Computed values

- wurtzite BeO (P63mc): diffusion Monte Carlo on cohesion (with LDA's fixed nodes) E_coh (DMC) 6.12 eV atom⁻¹ [measured: cohesive energy 1183.1 kJ/mol (298 K, enthalpy of atomisation at 298.15 K)]
- orthorhombic LiSb3O4Br2 (Amm2): diffusion Monte Carlo on cohesion (with LDA's fixed nodes) E_coh (DMC) 3.68 eV atom⁻¹
- matlockite PbClF: diffusion Monte Carlo on cohesion (with LDA's fixed nodes) E_coh (DMC) 3.74 eV atom⁻¹
- triclinic PN2H (P1): diffusion Monte Carlo on cohesion (with LDA's fixed nodes) E_coh (DMC) 4.17 eV atom⁻¹
- rhombohedral B6P (R-3m): diffusion Monte Carlo on cohesion (with LDA's fixed nodes) E_coh (DMC) 5.97 eV atom⁻¹
- tetragonal Ba2Ca2As2O (I4/mmm): diffusion Monte Carlo on cohesion (with LDA's fixed nodes) E_coh (DMC) 4.22 eV atom⁻¹
- tetragonal LiBO2: diffusion Monte Carlo on cohesion (with LDA's fixed nodes) E_coh (DMC) 5.94 eV atom⁻¹
- tetragonal MgBe3S4 (I-42m): diffusion Monte Carlo on cohesion (with LDA's fixed nodes) E_coh (DMC) 4.24 eV atom⁻¹
- trigonal Ca7Zr3Sb2O18 (P3): diffusion Monte Carlo on cohesion (with LDA's fixed nodes) E_coh (DMC) 5.96 eV atom⁻¹
- cubic KH (Fm-3m): diffusion Monte Carlo on cohesion (with LDA's fixed nodes) E_coh (DMC) 1.92 eV atom⁻¹ [measured: cohesive energy 1.89 eV per atom]
- antifluorite Rb2O: diffusion Monte Carlo on cohesion (with LDA's fixed nodes) E_coh (DMC) 2.53 eV atom⁻¹ [measured: cohesive energy 2.56 eV per atom (atomization enthalpy at 298 K, from measured heats, thermochemical cycle)]
- zinc-blende BeSe: diffusion Monte Carlo on cohesion (with LDA's fixed nodes) E_coh (DMC) 3.97 eV atom⁻¹ [measured: cohesive energy 725 kJ/mol (heats of formation)]